Computed values

Formula; Symmetry; System; Theory; Remark; Result; measured
NbWMo; Fmm2; (010) face, 11.3 Å thick film; DFT-PBEsol; -; electronic DOS in a window of about ±0.2 eV centered on the Fermi energy 0.751 states/eV per atom; -
GeSiO4; C2221; (110) surface, 15.2 Å film; HSE06@PBE; -; computed minimum direct energy gap 6.032 eV; -
lead metagermanate (PbGeO3); C2/m; -; DFT-PBEsol; -; heat of formation -1.43 eV atom⁻¹; -
ordered Sc0.8In0.2N; C2/m; (100) face, 4.6 Å thick film; DFT-PBE; doubtful: it includes the strain energy of another functional's geometry; E_surf 3.19 J/m^2; -
Ge11C; P3m1; -; DFT (r2SCAN); -; electronic DOS in a window of about ±0.4 eV centered on the Fermi energy 0.097 states/eV per atom; -
W4SeTe7; Pm; -; PBE+D3(BJ); -; heat of formation -0.12 eV atom⁻¹; -
ZnCdIn2Al2O8; Imm2; -; DFT-PBE; doubtful; harmonic average of the effective mass of holes over crystal directions 1.763 m0; -
nickel (Ni); Fm-3m; (111) face, 13.8 Å thick film; MACE-MPA-0 (machine-learned potential); -; E_surf 2.61 J/m^2; Ni (Fm-3m): mean surface energy = 2.385 J/m² (high temperature, printed temperature unit doubtful)
beta-Si3N4; P63/m; Se substituting for N (site 1 of 2), 1 in 16; r2SCAN+D3(BJ); doubtful; "net magnetic moment of the simulation cell (spin only) 0.000 μ_B; largest atomic spin magnetic moment 0.000 μ_B"; -
MgAg; Pm-3m; (110) surface, 9.1 Å film; DFT (LDA); -; WF 4.13 eV; -
SnPb3S4; Pm-3m; -; DFT (r2SCAN); -; B_0 58 GPa; -
ordered Rb0.5K0.5Bi2; I-4m2; -; DFT-PBEsol; -; "electronic DOS in a window of about ±0.4 eV centered on the Fermi energy 0.514 states/eV per atom; energy relative to the composition-weighted average of KBi2 and RbBi2 in their Fd-3m forms 1.398 meV/atom"; -
Al4GeO8; C2/m; (001) face, 15.2 Å thick film; HSE06@PBE; -; computed minimum direct energy gap 3.944 eV; -
Ge2SiC; P3m1; neutral vacancy on the Ge sublattice (V(Ge)) (next to 3 Ge and 1 Si), 32-atom host supercell; DFT-PBE; -; electronic DOS in a window of about ±0.4 eV centered on the Fermi energy 0.147 states/eV per atom; -
titanium dioxide(B); C2/m; (100) face, 11.7 Å thick film; SCAN; -; computed minimum direct energy gap 3.418 eV; bulk TiO2 (anatase, I41/amd): smallest direct gap = 3.5 eV
VCrO2Cl2; Pmm2; sheet, 1 layer; rev-vdW-DF2; doubtful; WF 5.56 eV; -
ScInN2; R-3m; (11-20) surface, 14.8 Å film; DFT-PBE; -; electron affinity (EA) 3.74 eV; -
Mg2Zn3S4Se; Cm; neutral Se-on-S antisite (site 2 of 4), 30-atom cell, from the pure elements; DFT-PBE; doubtful: it includes the strain energy of another functional's geometry; formation energy E_f 0.36 eV; -
In3P2As; I4/mmm; -; PET-MAD-S 1.6 (machine-learned potential); without LO-TO splitting; highest phonon wavenumber at q = 0 (without LO–TO splitting) 246 cm-1; -
ordered Hf0.25Ti0.75Si2; C222; Ge at the Si position (Ge(Si)) (site 1 of 3), substituted fraction x = 1/16; PW91; doubtful: it includes the strain energy of another functional's geometry; substitution energy 0.28 eV; -
In2GaN3; P3m1; Cd at the Ga position (Cd(Ga)) (site 1 of 2), substituted fraction x = 1/6; PET-OMat-S (machine-learned potential); -; substitution energy 2.02 eV; -
Ga3PN2; Cmc2_1; -; WC; doubtful: it includes the strain energy of another functional's geometry; heat of formation -0.51 eV atom⁻¹; -
Ga2Al2P3As; Pm; neutral As interstitial, 32-atom cell, from the pure elements; PET-OMAD-S (machine-learned potential); -; formation energy E_f 3.39 eV; -
Al5PAs3Sb; R3m; -; DFT (LDA); doubtful: it includes the strain energy of another functional's geometry; heat of formation -0.41 eV atom⁻¹; -
monoclinic cobalt diarsenide; -; (010) face, 8.7 Å thick film; DFT-PBE; doubtful; WF 4.83 eV; -
magnesium metagermanate (MgGeO3); C2/m; (100) face, 11.6 Å thick film; DFT-PBE; -; electron affinity (EA) 5.08 eV; -
TaMoS2Se2; P-6m2; ε_biaxial = -3%, strain plane (0001) in the ordered-cell basis; PW91; doubtful; electronic DOS in a window of about ±0.4 eV centered on the Fermi energy 0.438 states/eV per atom; -
AgCuHgI4; P222; -; DFT-PBE; -; "unit-cell parameter a 6.272 Å; lattice parameter b 6.402 Å; unit-cell parameter c 6.515 Å"; -
MoPt2-type VPt2; -; (001) face, 8.4 Å thick film; DFT (r2SCAN); -; WF 5.20 eV; -
MgZr3; Pm-3m; (111) face, 10.2 Å thick film; PW91; -; computed bandgap 0.00 eV; -
Ge7C; P-43m; -; MACE-MPA-0 (machine-learned potential); -; "longitudinal sound velocity v_l (polycrystalline) 4.645 km s⁻¹; shear sound speed (polycrystalline) 2.313 km s⁻¹; θ_D from elastic constants 285.0 K"; -
ordered W0.5Mo0.5Te2; Pmma; two-dimensional crystal, 3-layer-thick film; DFT-PBEsol; -; valence band maximum below the vacuum level 4.77 eV; -